trigonal In3BN4 (P3m1, no. 156) was studied in WC, where its formation energy equals 0.15 eV per atom.
orthorhombic BeMg2O3 (Imm2, no. 44) was studied in MACE-MPA-0 (machine-learned potential), where its lowest optical-branch frequency at the BZ center (negative for an imaginary mode) equals 213.6 cm^-1.
Within r²SCAN+rVV10, hexagonal MoReSe4 (P-6m2, no. 187) is found to have a theoretical band gap of 0.00 eV.
Within PBEsol, rhombohedral Ta4MoC5 (R-3m, no. 166) is found to have an atomic volume of 10.8 A^3/atom.
Cd2ZnS2Se (Imm2) was studied in PBE (remark: doubtful), where its static relative permittivity equals 10.7.
Within rVV10, monoclinic InB2N2Sb (Cm, no. 8) is found to have an atomic volume of 20.9 A^3/atom.
Within LDA, MoPt5 (Cm) (+3% biaxial strain in the (001) plane) is found to have a maximum distance from Mo to its first-shell neighbors of 2.986 Å and a strain perpendicular to the (001) plane of -3.557 %.
tetragonal Ba2CuMoSe6 (I4/m, no. 87) was studied in PBEsol, where its lattice constant a equals 6.434 Å, its length of lattice vector c equals 12.18 Å, its crystallographic density Dx equals 5.981 g/cm3 and its mean NN distance equals 2.638 Å.
rhombohedral Co8GeSi7 (R3, no. 146) was studied in PBEsol, where its lattice constant a equals 6.229 Å, its length of lattice vector c equals 15.31 Å, its crystallographic density Dx equals 7.171 g/cm3 and its mean NN distance equals 2.300 Å.
tetragonal Li2CoHfF8 (I-4, no. 82) was studied in PBE+U, where its lattice constant a equals 5.029 Å and its length of lattice vector c equals 10.38 Å.
Within PBE, matlockite-type CaFCl is found to have a lowest optical-branch frequency at the BZ center (negative for an imaginary mode) of 123.7 cm^-1, an average ε∞ of 3.019, a static refractive index n(0) averaged over directions of 1.738 and an optical birefringence (extraordinary minus ordinary) of -0.031. Experimentally, it has a refractive index of 1.668 (rorisite, at 589 nm, in the basal plane).
ZrTiS4 (P-6m2) was studied in rev-vdW-DF2 (remark: doubtful), where its D(E) averaged from about 0.2 eV below to about 0.2 eV above EF equals 0.273 states/eV per atom.
E-phase TiNiSi (biaxially strained by +1.5% in the (001) plane) was studied in PBEsol, where its maximum distance from Si to its first-shell neighbors equals 2.638 Å and its strain perpendicular to the (001) plane equals -1.012 %.
Within PET-OMat-S+D3(BJ) (machine-learned potential), monoclinic CuInF4 (C2/m, no. 12) (-2.4% biaxial strain parallel to (001), zero out-of-plane strain) is found to have a lowest optical-branch frequency at the BZ center (negative for an imaginary mode) of -43.60 cm^-1.
Within PBE, orthorhombic ZrNb3Si4 (Pmm2, no. 25) is found to have a crystallographic density Dx of 6.089 g/cm3, a mean NN distance of 2.626 Å, a lattice constant a of 3.626 Å, a b-axis length of 7.633 Å, a length of lattice vector c of 4.752 Å and an average Nb-site bond length (first coordination sphere) of 2.866 Å.
Within PBEsol, tetragonal aluminum arsenate (I-4, no. 82) (biaxially strained by +0.8% in the (001) plane) is found to have a ΔE vs. the undeformed cell of 0.048 meV atom⁻¹ and an average in-plane normal stress (+ tensile, − compressive) of 0.260 GPa.
Within revPBE, Mn3S2Se (I-4m2) (spins ferromagnetic) is found to have a theoretical band gap of 0.30 eV.
Within PET-OMat-S (machine-learned potential), orthorhombic SnGeO4 (Cmmm, no. 65) (biaxially strained by +1% in the (001) plane) (remark: without LO-TO splitting) is found to have a highest phonon wavenumber at q = 0 (without LO–TO splitting) of 720 cm^-1.
trigonal Pb3HfZrNbO9 (P3m1, no. 156) was studied in PBEsol, where its crystallographic density Dx equals 8.981 g/cm3, its mean NN distance equals 2.126 Å, its lattice constant a equals 5.806 Å, its length of lattice vector c equals 7.145 Å and its average nearest-neighbor distance at the 6-coordinate Nb site equals 2.013 Å.
Within PET-OMat-S (machine-learned potential), double perovskite Cs2CuInBr6 (external pressure of 1.5 GPa) is found to have an atomic volume of 31.0 A^3/atom.
Within PBE, rhombohedral AgCu2Co2 (R3m, no. 160) (constrained to the AgCu2Al2 lattice) is found to have a mean NN distance of 2.622 Å and an average nearest-neighbor distance at the 12-coordinate Co site of 2.734 Å.
Within PBEsol, a 2D sheet of SnZrS4 is found to have an ionization energy of 6.57 eV.
Within PBE, Ni3Au3Sn2 (R-3m) is found to have a D(E) averaged from about 0.2 eV below to about 0.2 eV above EF of 0.454 states/eV per atom.
Within PBE, wolframite-type scandium tantalate (+3% uniaxial strain parallel to [001]) (remark: doubtful) is found to have a CBM effective mass of 1.82 m_e.